At the rev-vdW-DF2 level, the step HF* + O* → OH* + F* on the (100) facet of Rh (remark: the saddle is mainly another motion than the bond's breaking) shows a F-H bond length in the transition state (breaking bond) of 0.97 Å, a d(H–O) at the transition state for the incipient bond of 1.59 Å, an absolute value of the transition-state imaginary frequency, frozen slab of 102 cm⁻¹, a net Bader charge of the adsorbate at the transition state of -0.88 e and a ΔZPE‡ (forward) of 0.06 eV.